Simulation summary

| Crystal | Space group | System | Functional | Remark | Result |
|---|---|---|---|---|---|
| monoclinic LiP | P2₁/c | Sn substitutional on P (4-fold site), 1 in 32 | DFT-r2SCAN | - | cell spin magnetic moment 1 μ_B; maximum spin magnetic moment on a single atom 0.163 μ_B |
| β-Li₃PO₄ | - | N substitutional on O (site 3 of 3), 1 in 16 | PBEsol+SOC | - | cell spin magnetic moment 1 μ_B; maximum spin magnetic moment on a single atom 0.521 μ_B; magnitude of the largest atomic orbital magnetic moment 0.000 μ_B |
| trigonal TlNiGaF₆ | P312 | neutral interstitial O, 27-atom cell | BEEF-vdW | - | cell spin magnetic moment 5.996 μ_B; maximum spin magnetic moment on a single atom 1.695 μ_B |
| tetragonal CdIn₂O₄ | I4₁/amd | Na substitutional on Cd, 1 in 4 | DFT-r2SCAN | - | cell spin magnetic moment 1 μ_B; maximum spin magnetic moment on a single atom 0.137 μ_B |
| monoclinic BaH₄O₂Br₂ | C2/c | neutral vacancy on the H sublattice (site 2 of 2), 36-atom cell | DFT (LDA) | - | cell spin magnetic moment 1 μ_B; maximum spin magnetic moment on a single atom 0.483 μ_B |
| Pb3O4 | Pbam | P substituting for Pb (site 1 of 2), 1 in 12 | DFT-r2SCAN | doubtful | cell spin magnetic moment 0.333 μ_B; maximum spin magnetic moment on a single atom 0.062 μ_B |
| triclinic ordered AlP₀.₅As₀.₅ | P1 | neutral vacancy on the P sublattice (site 3 of 4), 32-atom cell | DFT-PBEsol | doubtful: it relaxed to a cell whose proportions differ from the given one's by over 8% | cell spin magnetic moment 0.570 μ_B; maximum spin magnetic moment on a single atom 0.033 μ_B |
| Ca2Sb2O7 | Fd-3m | neutral Ca vacancy, 44-atom cell | DFT-PBEsol | - | cell spin magnetic moment 2 μ_B; maximum spin magnetic moment on a single atom 0.709 μ_B |
| monoclinic MgCo₂V₂O₈ | C2/m | Sn substitutional on vanadium, 1 in 4 | r2SCAN+rVV10 | - | cell spin magnetic moment 13 μ_B; maximum spin magnetic moment on a single atom 2.806 μ_B |
| CaMg2Ti2O7 | Imm2 | La substituting for Ca, 1 in 4 | DFT-r2SCAN | - | cell spin magnetic moment 1 μ_B; maximum spin magnetic moment on a single atom 0.105 μ_B |
| monoclinic TaIrO₄ | C2/m | neutral Ir antisite on the Ta site, 48-atom cell | DFT-r2SCAN | doubtful: the moment doesn't fit the electron count, so bands are partly filled on this k-mesh | cell spin magnetic moment 1.401 μ_B; maximum spin magnetic moment on a single atom 0.326 μ_B |
| tetragonal Ti₃RuCu₂ | P4/mmm | neutral vacancy on the Ti sublattice (next to 4 Cu and 4 Ru), 24-atom cell | N12 | doubtful | cell spin magnetic moment 3.093 μ_B |
| beta-Ga₂Se₃ | - | Nb substitutional on Ga (site 2 of 2), 1 in 12 | DFT-PBEsol | - | cell spin magnetic moment 2 μ_B; maximum spin magnetic moment on a single atom 1.044 μ_B |
| MgCN2 | R-3m | Ta substituting for Mg, 1 in 16 | AM05 | - | cell spin magnetic moment 3 μ_B; maximum spin magnetic moment on a single atom 1.099 μ_B |
| rutile GeO2 | P42/mnm | Ta substituting for Ge, 1 in 8 | TASK | - | cell spin magnetic moment 1 μ_B |
| Be6Cd2Zn4Te11Br | Cm | close pair | DFT-PBEsol | doubtful | cell spin magnetic moment 0.222 μ_B; maximum spin magnetic moment on a single atom 0.045 μ_B; energy of the pair relative to the two isolated defects -0.487 eV |
| orthorhombic MnWO₄ | Cmcm | neutral O self-interstitial, 36-atom cell | r2SCAN+rVV10 | not the ground state | cell spin magnetic moment 28 μ_B; maximum spin magnetic moment on a single atom 4.320 μ_B |
| rhombohedral Fr₃Cu₃As₂ | R3̄m | Sn substitutional on As, 1 in 8 | DFT-PBEsol | doubtful: the moment doesn't fit the electron count, so bands are partly filled on this k-mesh | cell spin magnetic moment 0.750 μ_B; maximum spin magnetic moment on a single atom 0.083 μ_B |
| rhombohedral YLu₂ScO₆ | R3 | neutral vacancy on the Lu sublattice (site 2 of 2), 30-atom cell | DFT-r2SCAN | - | cell spin magnetic moment 3 μ_B; maximum spin magnetic moment on a single atom 0.523 μ_B |
| Hg3ZrSe2Cl6 | P21/c | Ga substituting for Hg (site 1 of 2), 16.7% Ga | EV93 | - | cell spin magnetic moment 1.016 μ_B; maximum spin magnetic moment on a single atom 0.296 μ_B |
| monoclinic ZrS₃ | P2₁/m | I substitutional on S (site 2 of 3), 1 in 24 | mBJ | doubtful | cell spin magnetic moment 0.333 μ_B; maximum spin magnetic moment on a single atom 0.127 μ_B |
| trigonal CsTlZn₂Sb₂ | P3̄m1 | neutral Zn antisite on the Sb site, 24-atom cell | SCAN+rVV10 | doubtful: the moment doesn't fit the electron count, so bands are partly filled on this k-mesh | cell spin magnetic moment 0.889 μ_B; maximum spin magnetic moment on a single atom 0.069 μ_B |
| monoclinic ordered In₀.₁₂₅Ga₀.₃₇₅Al₀.₅As | Pm | neutral vacancy on the As sublattice (site 7 of 8), 64-atom cell | DFT-PBEsol | doubtful: the moment doesn't fit the electron count, so bands are partly filled on this k-mesh | cell spin magnetic moment 0.750 μ_B; maximum spin magnetic moment on a single atom 0.072 μ_B |
| stannite-type Cu₂CdSnSe₄ | - | Ru substitutional on Cu, 1 in 8 | GAM | doubtful | cell spin magnetic moment 0.002 μ_B; maximum spin magnetic moment on a single atom 0.000 μ_B |
| tetragonal Ba₃InSe₄Cl | I4/mcm | Sn substitutional on In, 1 in 4 | DFT-PBEsol | doubtful: it relaxed to a cell whose proportions differ from the given one's by over 8% | cell spin magnetic moment 0.505 μ_B; maximum spin magnetic moment on a single atom 0.092 μ_B |
| cubic Sn₂F₃Cl | P2₁3 | Se substitutional on Cl, 1 in 4 | DFT-PBEsol | doubtful | cell spin magnetic moment 0.253 μ_B; maximum spin magnetic moment on a single atom 0.110 μ_B |
| Zn2SiO4-V | Imma | Bi substituting for Si, 1 in 4 | DFT-r2SCAN | - | cell spin magnetic moment 0.969 μ_B; maximum spin magnetic moment on a single atom 0.260 μ_B |
| trigonal Mg₂Zn₅FeSe₄Te₄ | P3m1 | middle pair | DFT-r2SCAN | - | cell spin magnetic moment 8 μ_B; maximum spin magnetic moment on a single atom 3.465 μ_B |
| wurtz-stannite Cu₂ZnSiS₄ | - | Sb substitutional on Si, 1 in 4 | DFT-PBEsol | - | cell spin magnetic moment 0.905 μ_B; maximum spin magnetic moment on a single atom 0.121 μ_B |
| trigonal ordered K₁.₅Na₀.₅PO₃F | P3̄m1 | neutral vacancy on the F sublattice, 42-atom cell | DFT-PBEsol | - | cell spin magnetic moment 1 μ_B; maximum spin magnetic moment on a single atom 0.102 μ_B |
| tetragonal ordered Li₂S₀.₅Se₀.₅ | P4/mmm | P substitutional on S, 1 in 4 | DFT (LDA) | - | cell spin magnetic moment 0.956 μ_B; maximum spin magnetic moment on a single atom 0.267 μ_B |
| trigonal MgZn₅SeTe₅ | P3m1 | Au substitutional on Mg, 1 in 4 | DFT-r2SCAN | doubtful | cell spin magnetic moment 0.333 μ_B; maximum spin magnetic moment on a single atom 0.066 μ_B |